DFT results

With r2SCAN+rVV10, we obtain for Ca5Al2Sb6 (space group Pbam) a me* (DOS) of 0.84 m₀, an electron effective density of states (Nc) at room temperature of 1.9e+19 per cm³, an energy separation to the next conduction band of 0.00 eV, a hole effective mass mh* of 0.44 m₀, a hole DOS mass mdh of 1.5 m₀ and a valence-band effective DOS at room temperature of 4.6e+19 per cm³.
Calculations on C8H7ClFNO (space group Cc) with r2SCAN+rVV10 yield a me* (DOS) of 6.8 m₀, an electron effective density of states (Nc) at room temperature of 4.5e+20 per cm³, an energy separation to the next conduction band of 0.01 eV, a hole effective mass mh* of 8.1 m₀, a hole DOS mass mdh of 10 m₀ and a valence-band effective DOS at room temperature of 7.9e+20 per cm³.
Calculations on SrAsSe₂F (space group P4/nmm) with r2SCAN+rVV10 yield a me* (DOS) of 2.9 m₀, an electron effective density of states (Nc) at room temperature of 1.2e+20 per cm³, an energy separation to the next conduction band of 0.00 eV, a hole effective mass mh* of 0.098 m₀, a hole DOS mass mdh of 0.73 m₀ and a valence-band effective DOS at room temperature of 1.6e+19 per cm³.
With r2SCAN, we obtain for Cs₂PdSe₂O₆ (space group C2/m) a me* (DOS) of 3.4 m₀, an electron effective density of states (Nc) at room temperature of 1.6e+20 per cm³, an energy separation to the next conduction band of 1.75 eV, a hole effective mass mh* of 14 m₀, a hole DOS mass mdh of 17 m₀ and a valence-band effective DOS at room temperature of 1.8e+21 per cm³.
With r2SCAN+U, we obtain for VCrY₂O₈ (space group F222) a me* (DOS) of 1.9 m₀, an electron effective density of states (Nc) at room temperature of 6.3e+19 per cm³, a CB1–CB2 separation within the CBM spin channel of 1.36 eV, a spin splitting between the conduction band edges of 0.69 eV, a hole effective mass mh* of 5.9 m₀ and a hole DOS mass mdh of 5.6 m₀.
Calculations on C₈H₂₀Br₂CoO₆ (space group P1̄) with r2SCAN+rVV10 yield a me* (DOS) of 13 m₀, an electron effective density of states (Nc) at room temperature of 1.2e+21 per cm³, a CB1–CB2 separation within the CBM spin channel of 1.03 eV, a spin splitting between the conduction band edges of 2.65 eV, a hole effective mass mh* of 20 m₀ and a hole DOS mass mdh of 7.0 m₀.
With r2SCAN+rVV10, we obtain for C₁₁H₂₂INO₂ (space group P2₁) a me* (DOS) of 1.4 m₀, an electron effective density of states (Nc) at room temperature of 4.2e+19 per cm³, an energy separation to the next conduction band of 0.28 eV, a hole effective mass mh* of 8.9 m₀, a hole DOS mass mdh of 9.8 m₀ and a valence-band effective DOS at room temperature of 7.7e+20 per cm³.
Calculations on AsP₂BrO₈ (space group C2/m) with r2SCAN yield a me* (DOS) of 1.3 m₀, an electron effective density of states (Nc) at room temperature of 3.8e+19 per cm³, an energy separation to the next conduction band of 1.86 eV, a hole effective mass mh* of 4.8 m₀, a hole DOS mass mdh of 5.1 m₀ and a valence-band effective DOS at room temperature of 2.8e+20 per cm³.
With r2SCAN+U, we obtain for mullite-type Mn₂PrO₅ a me* (DOS) of 5.3 m₀, an electron effective density of states (Nc) at room temperature of 3.1e+20 per cm³, a CB1–CB2 separation within the CBM spin channel of 0.00 eV, a hole effective mass mh* of 7.5 m₀, a hole DOS mass mdh of 7.4 m₀ and a valence-band effective DOS at room temperature of 5.1e+20 per cm³.
With r2SCAN, we obtain for LaBS₃ (space group C2/m) a me* (DOS) of 3.9 m₀, an electron effective density of states (Nc) at room temperature of 1.9e+20 per cm³, an energy separation to the next conduction band of 0.02 eV, a hole effective mass mh* of 0.92 m₀, a hole DOS mass mdh of 2.5 m₀ and a valence-band effective DOS at room temperature of 9.7e+19 per cm³.
With r2SCAN+rVV10, we obtain for MgK₂Br₃F (space group Immm) a me* (DOS) of 0.36 m₀, an electron effective density of states (Nc) at room temperature of 5.5e+18 per cm³, an energy separation to the next conduction band of 1.11 eV, a hole effective mass mh* of 1.4 m₀, a hole DOS mass mdh of 2.3 m₀ and a valence-band effective DOS at room temperature of 8.8e+19 per cm³.
With r2SCAN+rVV10, we obtain for bismuth thiophosphate (BiPS₄) (space group Ibca) a me* (DOS) of 0.54 m₀, an electron effective density of states (Nc) at room temperature of 1e+19 per cm³, an energy separation to the next conduction band of 0.03 eV, a hole effective mass mh* of 2.3 m₀, a hole DOS mass mdh of 3.9 m₀ and a valence-band effective DOS at room temperature of 1.9e+20 per cm³.
Calculations on SnCdRb₂Te₄ (space group I4̄2m) with r2SCAN+rVV10 yield a me* (DOS) of 0.34 m₀, an electron effective density of states (Nc) at room temperature of 5.1e+18 per cm³, an energy separation to the next conduction band of 2.22 eV, a hole effective mass mh* of 0.89 m₀, a hole DOS mass mdh of 2.6 m₀ and a valence-band effective DOS at room temperature of 1e+20 per cm³.
With r2SCAN+U, we obtain for WPbLiF₈ (space group I4̄) a me* (DOS) of 3.9 m₀, an electron effective density of states (Nc) at room temperature of 1.9e+20 per cm³, a CB1–CB2 separation within the CBM spin channel of 1.23 eV, a spin splitting between the conduction band edges of 0.49 eV, a hole effective mass mh* of 3.0 m₀ and a hole DOS mass mdh of 2.5 m₀.
Calculations on C₁₃H₁₄N₂O₆ (space group P1) with r2SCAN+rVV10 yield a me* (DOS) of 9.8 m₀, an electron effective density of states (Nc) at room temperature of 7.7e+20 per cm³, an energy separation to the next conduction band of 2.02 eV, a hole effective mass mh* of 3.5 m₀, a hole DOS mass mdh of 5.2 m₀ and a valence-band effective DOS at room temperature of 3e+20 per cm³.
Calculations on NpCdErO₆ (space group P4₂nm) with r2SCAN yield a me* (DOS) of 40 m₀, an electron effective density of states (Nc) at room temperature of 6.4e+21 per cm³, an energy separation to the next conduction band of 0.00 eV, a hole effective mass mh* of 4.1 m₀, a hole DOS mass mdh of 7.0 m₀ and a valence-band effective DOS at room temperature of 4.6e+20 per cm³.
Calculations on Pa₂MnCdO₈ (space group C2) with r2SCAN yield a me* (DOS) of 6.0 m₀, an electron effective density of states (Nc) at room temperature of 3.7e+20 per cm³, a CB1–CB2 separation within the CBM spin channel of 0.29 eV, a hole effective mass mh* of 4.2 m₀, a hole DOS mass mdh of 8.0 m₀ and a valence-band effective DOS at room temperature of 5.7e+20 per cm³.
Calculations on perovskite CoGdO₃ with r2SCAN+U yield a me* (DOS) of 0.98 m₀, an electron effective density of states (Nc) at room temperature of 2.4e+19 per cm³, a CB1–CB2 separation within the CBM spin channel of 0.00 eV, a spin splitting between the conduction band edges of 0.11 eV, a hole effective mass mh* of 3.2 m₀ and a hole DOS mass mdh of 2.5 m₀.
Calculations on Ca₃Sr₅Si₄ (space group Pm) with r2SCAN yield a me* (DOS) of 0.36 m₀, an electron effective density of states (Nc) at room temperature of 5.4e+18 per cm³, an energy separation to the next conduction band of 0.69 eV, a hole effective mass mh* of 0.94 m₀, a hole DOS mass mdh of 2.4 m₀ and a valence-band effective DOS at room temperature of 9.3e+19 per cm³.
Calculations on Sc₂PtMgO₆ (space group R3̄) with r2SCAN yield a me* (DOS) of 15 m₀, an electron effective density of states (Nc) at room temperature of 1.5e+21 per cm³, an energy separation to the next conduction band of 0.00 eV, a hole effective mass mh* of 2.0 m₀, a hole DOS mass mdh of 4.3 m₀ and a valence-band effective DOS at room temperature of 2.2e+20 per cm³.
With r2SCAN+rVV10, we obtain for C16H11NO2 (space group P-1) a me* (DOS) of 3.1 m₀, an electron effective density of states (Nc) at room temperature of 1.4e+20 per cm³, an energy separation to the next conduction band of 0.20 eV, a hole effective mass mh* of 3.8 m₀, a hole DOS mass mdh of 3.8 m₀ and a valence-band effective DOS at room temperature of 1.8e+20 per cm³.
Calculations on HfRa₂S₄ (space group I4/mmm) with r2SCAN+rVV10 yield a me* (DOS) of 0.95 m₀, an electron effective density of states (Nc) at room temperature of 2.3e+19 per cm³, an energy separation to the next conduction band of 0.94 eV, a hole effective mass mh* of 1.4 m₀, a hole DOS mass mdh of 5.5 m₀ and a valence-band effective DOS at room temperature of 3.2e+20 per cm³.
With r2SCAN, we obtain for TiNa₂O₂S (space group C2/c) a me* (DOS) of 3.3 m₀, an electron effective density of states (Nc) at room temperature of 1.5e+20 per cm³, an energy separation to the next conduction band of 0.17 eV, a hole effective mass mh* of 1.9 m₀, a hole DOS mass mdh of 4.8 m₀ and a valence-band effective DOS at room temperature of 2.7e+20 per cm³.
Calculations on CsNbP₂O₈ (space group C2/m) with r2SCAN yield a me* (DOS) of 2.5 m₀, an electron effective density of states (Nc) at room temperature of 9.8e+19 per cm³, an energy separation to the next conduction band of 0.13 eV, a hole effective mass mh* of 5.5 m₀, a hole DOS mass mdh of 8.3 m₀ and a valence-band effective DOS at room temperature of 6e+20 per cm³.
With r2SCAN, we obtain for SrAg2SiF8 (space group P2/m) a me* (DOS) of 0.61 m₀, an electron effective density of states (Nc) at room temperature of 1.2e+19 per cm³, an energy separation to the next conduction band of 2.76 eV, a hole effective mass mh* of 16 m₀, a hole DOS mass mdh of 14 m₀ and a valence-band effective DOS at room temperature of 1.4e+21 per cm³.
Calculations on CrBeSm₃S₇ (space group P6₃) with r2SCAN yield a me* (DOS) of 5.1 m₀, an electron effective density of states (Nc) at room temperature of 2.9e+20 per cm³, a CB1–CB2 separation within the CBM spin channel of 0.00 eV, a hole effective mass mh* of 1.0 m₀, a hole DOS mass mdh of 1.2 m₀ and a valence-band effective DOS at room temperature of 3.2e+19 per cm³.
With r2SCAN+rVV10, we obtain for RbCsGeBr₄ (space group I4mm) a me* (DOS) of 0.91 m₀, an electron effective density of states (Nc) at room temperature of 2.2e+19 per cm³, an energy separation to the next conduction band of 0.00 eV, a hole effective mass mh* of 0.16 m₀, a hole DOS mass mdh of 0.61 m₀ and a valence-band effective DOS at room temperature of 1.2e+19 per cm³.
Calculations on Cd₂Li₂CsF₇ (space group Imm2) with r2SCAN yield a me* (DOS) of 0.51 m₀, an electron effective density of states (Nc) at room temperature of 9e+18 per cm³, an energy separation to the next conduction band of 1.76 eV, a hole effective mass mh* of 1.2 m₀, a hole DOS mass mdh of 3.8 m₀ and a valence-band effective DOS at room temperature of 1.8e+20 per cm³.
Calculations on Be₂Cs₂O₃ (space group P2₁/c) with r2SCAN yield a me* (DOS) of 0.46 m₀, an electron effective density of states (Nc) at room temperature of 7.9e+18 per cm³, an energy separation to the next conduction band of 1.10 eV, a hole effective mass mh* of 8.3 m₀, a hole DOS mass mdh of 15 m₀ and a valence-band effective DOS at room temperature of 1.4e+21 per cm³.
Calculations on C₉H₇NO₂ (space group P2₁) with r2SCAN+rVV10 yield a me* (DOS) of 8.7 m₀, an electron effective density of states (Nc) at room temperature of 6.5e+20 per cm³, an energy separation to the next conduction band of 0.00 eV, a hole effective mass mh* of 3.8 m₀, a hole DOS mass mdh of 7.9 m₀ and a valence-band effective DOS at room temperature of 5.6e+20 per cm³.
Calculations on LiTlCdO3 (space group P21/m) with r2SCAN yield a me* (DOS) of 0.24 m₀, an electron effective density of states (Nc) at room temperature of 2.9e+18 per cm³, an energy separation to the next conduction band of 2.13 eV, a hole effective mass mh* of 1.7 m₀, a hole DOS mass mdh of 4.3 m₀ and a valence-band effective DOS at room temperature of 2.3e+20 per cm³.
Calculations on HfTl₂I₆ (space group R3̄) with r2SCAN+rVV10 yield a me* (DOS) of 4.4 m₀, an electron effective density of states (Nc) at room temperature of 2.3e+20 per cm³, an energy separation to the next conduction band of 0.00 eV, a hole effective mass mh* of 1.1 m₀, a hole DOS mass mdh of 3.9 m₀ and a valence-band effective DOS at room temperature of 1.9e+20 per cm³.